PBE+U run on LiMnZrF7 (Cmcm) finished: net magnetic moment = 0.50 μB/atom
vdW-DF-cx run on Se5TaV (I4mm, #107) finished: net magnetic moment = 0.06 μB/atom